Calculated properties

crystal	space group	system	method	result	experiment
OsTlOCl4	C2/m	-	r2SCAN+rVV10	lowest ω_opt(Γ) (< 0 if imaginary) 44.65 1/cm	-
La3Zn2Al	P4/mmm	-	PBEsol	lowest ω_opt(Γ) (< 0 if imaginary) 66.41 1/cm	-
kesterite-type Cu2ZnSnSe4	-	shear strain of +1.5% between the [110] and [001] directions	PBEsol	lowest ω_opt(Γ) (< 0 if imaginary) 58.86 1/cm	-
ilmenite-type LiNbO3	R-3, No. 148	(0001)-plane biaxial strain: -0.5%	PBEsol	lowest ω_opt(Γ) (< 0 if imaginary) 168.8 1/cm; average high-frequency dielectric constant 4.494; static refractive index n(0) averaged over directions 2.120; Δn (ne − no) -0.417	unstrained LiNbO3 (R3c): electronic permittivity = 4.5 (single crystal, at 1060 nm, square of refractive index at 1.06 um), refractive index = 2.23, size of the birefringence = 0.0919 (single crystal, at 600 nm)